compound	system	theory	mass-weighted displacement ΔQ between charge states +2 and +1 [amu^½ Å]	largest atom displacement on changing charge state, +2/+1 [angstrom]
Si	Zn(i) center, total magnetization (μB): 0 for q = +2, 1 for q = +1	hybrid DFT (HSE06)	0.29	0.01